First-principles data

triclinic CaGe2O5, H_O (site 1 of 5), substituted fraction x = 1/20
functional: HSE
remark: doubtful: it includes the strain energy of another functional's geometry
energy of substitution: 4.4 eV

Ag2AsS3 (space group Cm), Te_S (next to 2 Ag and 2 As), substituted fraction x = 1/15
functional: PET-OMat-S (machine-learned potential)
energy of substitution: 0.3 eV

Zr6RuBi2 (space group P31m), Sc_Zr (13-fold site), substituted fraction x = 1/18
functional: r²SCAN
energy of substitution: -0.3 eV

ordered Ga0.8Al0.2N (space group Imm2), O_N (next to 4 Ga), substituted fraction x = 1/25
functional: PBEsol+D3
remark: doubtful: it includes the strain energy of another functional's geometry
energy of substitution: -0.4 eV